compound & space group & functional & minimum optical phonon frequency ω$_{min}$ at the Γ point (imaginary modes negative) [1/cm] \\
\hline
trigonal Ag$_{3}$In$_{2}$ & #164 & PBEsol & 56.92 \\
tetragonal Sb$_{3}$Ga$_{2}$N$_{5}$ & #119 & PBEsol & -34.69 \\
trigonal Co$_{2}$Ni$_{7}$ & #162 & EAM (force field) & 121.1 \\
tetragonal Ti$_{3}$Mo$_{5}$ & #123 & PET-MAD-S 1.6 (machine-learned potential) & 60.55 \\